First-principles data

r2SCAN+rVV10 gives Ca and Si co-doped wurtzite Al0.75Sc0.25N (2.08% and 2.08% of cation sites, respectively) (σ = 0, monodomain, single SQS configuration, Al34Sc12SiCaN48) (remark: not checked against measurements) an elastic constant C11 of 322 GPa, an elastic constant C12 of 145 GPa, an elastic constant C13 of 128 GPa, an elastic constant C33 of 252 GPa and an elastic constant C44 of 101 GPa.
r2SCAN+rVV10 gives polar orthorhombic (Pca21) Hf0.5Zr0.5O2 with La on 6.25% of the cation sites, compensating vacancies on 1.56% of the O sites and uncompensated vacancies on 1.56% of the O sites (stress-free, one quasi-random Hf15Zr15La2O62 cell, single domain, axis 1 the long one and 3 along the polarization as counted from fluorite) (remark: not checked against measurements; the gap is narrow, which makes responses unsure) an elastic constant C11 of 357 GPa, an elastic constant C22 of 360 GPa, an elastic constant C33 of 356 GPa, an elastic constant C23 of 120 GPa, an elastic constant C13 of 109 GPa and an elastic constant C12 of 140 GPa.
r2SCAN+rVV10 predicts that Sr and Ge co-doped wurtzite AlN (4.17% and 4.17% of cation sites, respectively) (σ = 0, monodomain, single SQS configuration, Al44Sr2Ge2N48) (remark: not checked against measurements) has an elastic constant C11 of 369 GPa, an elastic constant C12 of 135 GPa, an elastic constant C13 of 108 GPa, an elastic constant C33 of 358 GPa and an elastic constant C44 of 109 GPa.
HSE06 hybrid DFT predicts that wurtzite AlN with La on 8.33% of the cation sites (stress-free, one quasi-random Al44La4N48 cell, single domain) (remark: not checked against measurements) has an elastic constant C11 of 338 GPa, an elastic constant C12 of 136 GPa, an elastic constant C13 of 110 GPa, an elastic constant C33 of 335 GPa and an elastic constant C44 of 99 GPa.
DFT-LDA gives erbium-doped wurtzite AlN (33.3% of cation sites) (σ = 0, monodomain, single SQS configuration, Al32Er16N48) (remark: not checked against measurements) an elastic constant C11 of 266 GPa, an elastic constant C12 of 141 GPa, an elastic constant C13 of 130 GPa, an elastic constant C33 of 221 GPa and an elastic constant C44 of 79 GPa.
r2SCAN+rVV10 gives gadolinium-doped wurtzite Al0.83Sc0.17N (2.08% of cation sites) (σ = 0, monodomain, single SQS configuration, Al39Sc8GdN48) (remark: not checked against measurements) an elastic constant C11 of 340 GPa, an elastic constant C12 of 144 GPa, an elastic constant C13 of 126 GPa, an elastic constant C33 of 281 GPa and an elastic constant C44 of 103 GPa.
r2SCAN meta-GGA gives the polar Pca2₁ phase of Hf0.5Zr0.5O2 with 6.25 cat.% Ge (no applied stress, random alloy modelled by one Hf15Zr15Ge2O64 SQS, single-domain, axis convention: 1 the longest axis, 3 parallel to P on the fluorite-referenced branch) (remark: not checked against measurements) an elastic constant C11 of 277 GPa, an elastic constant C22 of 382 GPa, an elastic constant C33 of 386 GPa, an elastic constant C23 of 131 GPa, an elastic constant C13 of 79 GPa and an elastic constant C12 of 109 GPa.
r2SCAN+rVV10 predicts that gadolinium-doped wurtzite Al0.75Sc0.25N (4.17% of cation sites) (σ = 0, monodomain, single SQS configuration, Al34Sc12Gd2N48) (remark: not checked against measurements) has an elastic constant C11 of 312 GPa, an elastic constant C12 of 146 GPa, an elastic constant C13 of 128 GPa, an elastic constant C33 of 244 GPa and an elastic constant C44 of 99 GPa.